Calculated properties

the gas-phase reaction HfCl4 + Si(NH2)3 → HfCl3 + SiCl(NH2)3 (second reactant: a molecular model of a K centre, which is a threefold Si with an unpaired electron; surface modeled: silicon nitride) was studied in transition-state theory with Eckart tunneling on r2SCAN-D4//ωB97X-D3(BJ) (remark: not checked against measurements; in ωB97M-V at 300 °C it's limited by collisions, so only an upper bound; the pair has a much lower bound form, so the molecule may stay on the site instead; another of the model's groups binds in the highest saddle, which may lie too low; overstated, as the saddle lies below the reactants; the pair may be trapped as a complex; strong spin-orbit coupling is left out), where its decadic logarithm of the reaction rate constant in cm³ per molecule per second at 100 °C in the high-pressure limit equals -11.0, its decadic logarithm of the reaction rate constant in cm³ per molecule per second at 200 °C in the high-pressure limit equals -10.7, its decadic logarithm of the reaction rate constant in cm³ per molecule per second at 300 °C in the high-pressure limit equals -10.6 and its decadic logarithm of the reaction rate constant in cm³ per molecule per second at 400 °C in the high-pressure limit equals -11.0.